Simulation summary

Ag2BiO3 (space group Pnn2), hole-type charge carriers; HSE06 + SOC; maximum power factor divided by relaxation time at room temperature 4.4 ×10¹⁰ W/(m K² s); maximum power factor divided by relaxation time at 600 K 12 ×10¹⁰ W/(m K² s); maximum power factor divided by relaxation time at 900 K 20 ×10¹⁰ W/(m K² s)
Ba3SrSn2O6 (space group P-3m1), hole-type charge carriers; r2SCAN + SOC; maximum power factor divided by relaxation time at room temperature 4.1 ×10¹⁰ W/(m K² s); maximum power factor divided by relaxation time at 600 K 11 ×10¹⁰ W/(m K² s); maximum power factor divided by relaxation time at 900 K 17 ×10¹⁰ W/(m K² s)
SrCa2As2 (space group P-3m1), conduction electrons; HSE06 + SOC; maximum power factor divided by relaxation time at room temperature 11 ×10¹⁰ W/(m K² s); maximum power factor divided by relaxation time at 600 K 31 ×10¹⁰ W/(m K² s); maximum power factor divided by relaxation time at 900 K 51 ×10¹⁰ W/(m K² s)
Ta2PdSe6 (space group C2/m), holes; HSE06 + SOC; maximum power factor divided by relaxation time at room temperature 1.1 ×10¹⁰ W/(m K² s); maximum power factor divided by relaxation time at 600 K 1.5 ×10¹⁰ W/(m K² s); maximum power factor divided by relaxation time at 900 K 1.0 ×10¹⁰ W/(m K² s)
BeSO4 (space group I-4), holes; r2SCAN + SOC (remark: The holes are so heavy that they may hop rather than move in bands, which the calculation assumes); maximum power factor divided by relaxation time at room temperature 19 ×10¹⁰ W/(m K² s); maximum power factor divided by relaxation time at 600 K 17 ×10¹⁰ W/(m K² s); maximum power factor divided by relaxation time at 900 K 16 ×10¹⁰ W/(m K² s)
gallium sesquiselenide (Ga2Se3) (space group I41md), hole-type charge carriers; HSE06 + SOC; maximum power factor divided by relaxation time at room temperature 7.0 ×10¹⁰ W/(m K² s); maximum power factor divided by relaxation time at 600 K 22 ×10¹⁰ W/(m K² s); maximum power factor divided by relaxation time at 900 K 35 ×10¹⁰ W/(m K² s)
tetragonal Sr2CaWO6, conduction electrons; r2SCAN + SOC; maximum power factor divided by relaxation time at room temperature 14 ×10¹⁰ W/(m K² s); maximum power factor divided by relaxation time at 600 K 37 ×10¹⁰ W/(m K² s); maximum power factor divided by relaxation time at 900 K 50 ×10¹⁰ W/(m K² s)
lautite (CuAsS) (space group Pnma), conduction electrons; HSE06 + SOC; maximum power factor divided by relaxation time at room temperature 15 ×10¹⁰ W/(m K² s); maximum power factor divided by relaxation time at 600 K 40 ×10¹⁰ W/(m K² s); maximum power factor divided by relaxation time at 900 K 64 ×10¹⁰ W/(m K² s)
SrSnOTe (space group Pnma), conduction electrons; HSE06 + SOC; maximum power factor divided by relaxation time at room temperature 17 ×10¹⁰ W/(m K² s); maximum power factor divided by relaxation time at 600 K 46 ×10¹⁰ W/(m K² s); maximum power factor divided by relaxation time at 900 K 71 ×10¹⁰ W/(m K² s)
weberite-type Y3TaO7 (space group C2221), hole-type charge carriers; r2SCAN + SOC; maximum power factor divided by relaxation time at room temperature 6.8 ×10¹⁰ W/(m K² s); maximum power factor divided by relaxation time at 600 K 18 ×10¹⁰ W/(m K² s); maximum power factor divided by relaxation time at 900 K 23 ×10¹⁰ W/(m K² s)
Au2S (space group Pn-3m), holes; r2SCAN + SOC; peak τ-scaled power factor σS²/τ at room temperature under the constraint abs(S) ≥ 100 μV K⁻¹ 2.6 ×10¹⁰ W/(m K² s); peak τ-scaled power factor σS²/τ at 600 K under the constraint abs(S) ≥ 100 μV K⁻¹ 11 ×10¹⁰ W/(m K² s)
bismuth diselenide (BiSe2) (space group C2/m), conduction electrons; HSE06 + SOC; peak τ-scaled power factor σS²/τ at room temperature under the constraint abs(S) ≥ 100 μV K⁻¹ 8.2 ×10¹⁰ W/(m K² s)
Ga2Ti2O7 (space group P21/c), hole-type charge carriers; r2SCAN + SOC; maximum power factor divided by relaxation time at room temperature 8.8 ×10¹⁰ W/(m K² s); maximum power factor divided by relaxation time at 600 K 22 ×10¹⁰ W/(m K² s); maximum power factor divided by relaxation time at 900 K 30 ×10¹⁰ W/(m K² s)
YAg3Te3 (space group R-3), holes; HSE06 + SOC; maximum power factor divided by relaxation time at room temperature 6.2 ×10¹⁰ W/(m K² s); maximum power factor divided by relaxation time at 600 K 19 ×10¹⁰ W/(m K² s); maximum power factor divided by relaxation time at 900 K 33 ×10¹⁰ W/(m K² s)
Ge3SeS2 (space group P21/m), conduction electrons; r2SCAN + SOC (remark: The undoped crystal's own electrons and holes change the coefficient by 10 μV/K or more up to 10¹⁹ per cm³ at 900 K, and the second set's often at heavier doping and lower temperature too. Those values hang on the gap, and on giving electrons and holes the same relaxation time. r2SCAN usually makes a gap too narrow. HSE06 gives these bands a gap of 0.88 eV); peak τ-scaled power factor σS²/τ at room temperature under the constraint abs(S) ≥ 100 μV K⁻¹ 5.5 ×10¹⁰ W/(m K² s)
calcium selenite (CaSeO3) (space group P21/c), conduction electrons; HSE06 + SOC; maximum power factor divided by relaxation time at room temperature 8.2 ×10¹⁰ W/(m K² s); maximum power factor divided by relaxation time at 600 K 20 ×10¹⁰ W/(m K² s); maximum power factor divided by relaxation time at 900 K 28 ×10¹⁰ W/(m K² s)